## Ba10CaLa [I4/mmm]
PET-MAD-S 1.6 (machine-learned potential) results
θD^el: 100.5 K

## Mo4S2Se5Te [P3m1]
rVV10 results
volume per atom: 21.1 Å³/atom

## TiIrMgAl [F-43m]
DFT (r2SCAN) results
volumetric mass density: 8.061 g/cm^3
average nearest-neighbor distance: 2.691 Å
a-axis lattice constant: 6.215 Å
Mg-site bond length averaged over the 8 nearest neighbours: 2.691 Å

## A15 V3Sn [Pm-3n], biaxially strained by +1% in the (001) plane
HSE12 results
lowest optical phonon frequency at Γ (imaginary shown as negative): 86.84 1/cm

## YbHgSn [P63mc], +2% biaxial strain in the (0001) plane, other dimensions held
r²SCAN+SOC results
remark: doubtful
near-Fermi-level density of states (DOS, window half-width ≈ 0.2 eV): 3.338 states/eV per atom

## BaPd2Sn2 [C2/m], under uniaxial strain of +1.6% in the [100] direction
MACE-MPA-0 (machine-learned potential) results
remark: without LO-TO splitting
ω_max(Γ): 163 1/cm

## W2NiAl3 [R-3m], under uniaxial strain of -4.5% in the [0001] direction, other dimensions fixed
EAM (force field) results
remark: doubtful: it relaxed to a cell whose proportions differ from the given one's by over 8%
lowest optical phonon frequency at Γ (imaginary shown as negative): 52.83 1/cm

## HfZn [P4/mmm], using the TiZn cell parameters
WC results
resistivity–mean free path product in the basal plane: 5.320 10⁻¹⁶ Ω m²
ρ × λ parallel to the c axis: 12.49 10⁻¹⁶ Ω m²

## InGa4As2Sb3 [R3m]
PET-OMat-S (machine-learned potential) results
remark: without LO-TO splitting
ω_max(Γ): 240 1/cm

## Au2ZnSiS2Se2 [C2]
DFT (r2SCAN) results
volume per atom: 22.3 Å³/atom

## TiPdTe4 [P-3m1]
PET-OMat-S (machine-learned potential) results
bulk modulus B0: 33 GPa

## NbAgCu4 [F-43m]
PET-OMat-S (machine-learned potential) results
lowest optical phonon frequency at Γ (imaginary shown as negative): 91.16 1/cm

## chalcopyrite CuGaTe2
PET-MAD-S 1.6 (machine-learned potential) results
maximum zone-centre vibrational frequency of the computational cell: 201.2 1/cm

## Ca2RhCuGa [Imm2]
PET-OMat-S (machine-learned potential) results
enthalpy of formation: -0.47 eV/atom

## ScAl2N3 [Imm2]
DSH results
theoretical energy gap: 4.48 eV

## BaCuAl6 [P4/mmm]
DFT (r2SCAN) results
near-Fermi-level density of states (DOS, window half-width ≈ 0.2 eV): 0.270 states/eV per atom